Calculated properties

At the hybrid DFT (HSE06) level, a neutral gold-on-niobium antisite defect in hexagonal NbAuAl (P6̄m2) (supercell size: 36 atoms) shows a density of states N(E) averaged over approximately E_F ± 0.4 eV of 0.391 states/eV per atom.

According to rev-vdW-DF2, tetragonal AuZn₄Ga (P4/mmm) has a density of states N(E) averaged over approximately E_F ± 0.4 eV of 0.246 states/eV per atom.

According to hybrid DFT (HSE06), tetragonal ScZr₂Fe (P4mm) has a density of states N(E) averaged over approximately E_F ± 0.4 eV of 0.568 states/eV per atom.

According to DFT (r2SCAN), a neutral lanthanum vacancy (next to 4 Cl and 2 In) in triclinic La₄InCl₅ (P1̄) (supercell size: 30 atoms) has a density of states N(E) averaged over approximately E_F ± 0.4 eV of 0.433 states/eV per atom.

According to DFT (LDA), a zinc substitutional on niobium in A15 niobium-germanium (1-in-24 replacement) has a density of states N(E) averaged over approximately E_F ± 0.4 eV of 0.920 states/eV per atom.

At the hybrid DFT (HSE06) level, cubic MgGa₁₂ (Im3̄) shows a density of states N(E) averaged over approximately E_F ± 0.4 eV of 0.346 states/eV per atom.

According to vdW-DF-C09, a neutral S interstitial in CaCu3S3 (R-3) (28-atom cell) has a density of states N(E) averaged over approximately E_F ± 0.4 eV of 0.536 states/eV per atom.

At the DFT-PBEsol level, a sulfur substitutional on phosphorus in monoclinic Y₂Pt₆P (C2/m) (x_S = 25%) shows a density of states N(E) averaged over approximately E_F ± 0.4 eV of 0.398 states/eV per atom.

According to vdW-DF3-opt1, a gold substitutional on nickel in hexagonal Zr₅NiSb₃ (P6₃/mcm) (1-in-4 replacement) has a density of states N(E) averaged over approximately E_F ± 0.4 eV of 0.659 states/eV per atom.

At the HSE12s level, monoclinic Zr₈N₃O₂ (C2/m) shows a density of states N(E) averaged over approximately E_F ± 0.4 eV of 0.387 states/eV per atom.

At the DFT-PBEsol level, Ir substituting for Pt in NiAs-type PtSn (P63/mmc) (1 in 16) (remark: doubtful) shows a density of states N(E) averaged over approximately E_F ± 0.4 eV of 0.340 states/eV per atom.

According to mBEEF, a neutral tin vacancy in monoclinic Cu₂ZnSnSeTe₃ (Cm) (supercell size: 32 atoms) has a density of states N(E) averaged over approximately E_F ± 0.4 eV of 0.454 states/eV per atom.

At the TASK level, Ga3BN2P2 (P3m1) shows a density of states N(E) averaged over approximately E_F ± 0.4 eV of 0.035 states/eV per atom.

According to DFT-PBEsol, a neutral iron-on-tin antisite defect in hexagonal Y₃FeAl₃Sn₂ (P6̄2m) (supercell size: 27 atoms) has a density of states N(E) averaged over approximately E_F ± 0.4 eV of 0.799 states/eV per atom, an electron spin polarization in an energy window around E_F of 3.36 %, a total magnetic moment per cell of 0.108 μB and a highest spin moment of any atom of 1.691 μB.

At the HISS level, Zn substituting for Al in Co3PtAl4 (P4/mmm) (1 in 16) shows a density of states N(E) averaged over approximately E_F ± 0.4 eV of 0.243 states/eV per atom.

At the DFT-PBEsol level, corundum-type V2O3 (R-3c) shows a density of states N(E) averaged over approximately E_F ± 0.4 eV of 0.514 states/eV per atom, an electron spin polarization in an energy window around E_F of 22.54 % and a highest spin moment of any atom of 0.866 μB. As measured, it has an ordered moment of 1.2 μB (for V).